Simulation summary

Pb3ZrF10 (space group Cmcm) was studied in r²SCAN, where its density equals 7.42 g cm⁻³.

Within r²SCAN, SnPt8Ba3 (space group R3m) (remark: elastically unstable) is found to have a density of 13.9 g cm⁻³.